When the reaction [C5H4N]* + MoO2Cl2 → Cl* + [C5H4N]MoO2Cl* at a full inhibitor layer of pyridine (bound by pyridine → C5H4N* + ½ H2; 4.6 per nm²) on clean Mo(110) surface (1.54 nm² surface unit cell, gas-phase pressure of 10 Pa) is calculated with transition-state theory on rev-vdW-DF2//r²SCAN+rVV10 (remark: not checked against measurements; from a constrained structure, not a true saddle; the adsorbed precursor is ionized, so this holds only at about one per cell; with estimated vibrations), the log10 of the rate constant of the reaction from the adsorbed state in s⁻¹ (400 °C) is 1.6.
We ran transition-state theory on rev-vdW-DF2//r²SCAN+rVV10 on the reaction Ru(EtCp)2 → Ru(EtCp)* + EtCp* (Ru(EtCp)2 = bis(ethylcyclopentadienyl)ruthenium) at a full inhibitor layer of butanethiol (bound by BuSH + OH* → C4H9S* + H2O; 5.5 per nm²) on wurtzite-phase ZnO(0001) hydroxylated to a coverage of 5.6 bridge-bonded OH per nm² (1.44 nm² surface unit cell, gas-phase pressure of 10 Pa) (remark: not checked against measurements; from a constrained structure, not a true saddle; the polar slab has an unscreened field; with estimated vibrations) and found that its log10 of the rate constant of the reaction from the adsorbed state in s⁻¹ (250 °C) is -85.2.